rutile tin dioxide, In_Sn–V_O, charge +1, atom: Sn with 5 O at 1.95 to 2.04 Å, 2.3 Å from the defect by DFT-r2SCAN -> ground-state partial charge on tin from Bader analysis 2.46 e, Bader charge difference Δq of Sn (defective minus pristine crystal) -0.12 e